Q: What does r²SCAN+SOC give for Ir3Rb2CsS6 [Cm, monoclinic] (remark: doubtful: it includes the strain energy of another functional's geometry)?
A: The ΔE_mix vs. R3m CsIrS2 and R3m RbIrS2 is 3.697 meV atom⁻¹.